[DFT-PBE] Ti5B4S3 in P-6m2, no. 187: bulk modulus B0 = 188 GPa
[DFT-r2SCAN] Cu4Rh5O10 in C2/m, no. 12: crystallographic density Dx = 6.61 g/cm³, formation energy ΔEcp relative to the most competing phases = 41 meV/atom, cohesion energy = 4.53 eV/atom, density of states at the Fermi energy = 0.31 per eV per atom
[r2SCAN+D4] monochlorosilane (SiH3Cl) in Cmc2_1, no. 36: crystallographic density Dx = 1.38 g/cm³, formation energy ΔEcp relative to the most competing phases = -4 meV/atom
[an optimally tuned hybrid (PBE-based, with a spin-orbit correction)] Cs2NaYI6 in Fm-3m, no. 225: calculated smallest vertical gap minus fundamental gap at the optimally tuned hybrid level = 0.00 eV